DFT results

HfK2Li2Se4 [C2/m] was studied in HSE06, where its lattice parameter a equals 14.98 Å, its b-axis length equals 4.033 Å, its unit-cell parameter c equals 7.737 Å, its volumetric mass density equals 4.442 g/cm³, its average nearest-neighbour interatomic distance equals 2.689 Å and its ∠(a, c) of the conventional cell equals 110.3 degrees.
Within r2SCAN, Ni3Si2Y [P6_3/mmc] is found to have a lattice parameter a of 3.903 Å and a unit-cell parameter c of 12.91 Å.